First-principles data

a-InGaZnO4 (cooling rate 270 K/ps), O atom (bonded to 1 In, 1 Ga and 1 Zn at 1.84 to 2.10 Å), quenched structure 3, no defects | r²SCAN (remark: such values missed their lab check; a learned potential made the glass; the sign means little, as η is near 1) | ¹⁷O quadrupolar coupling constant C_Q -4.10 MHz | electric-field-gradient (EFG) asymmetry η 0.98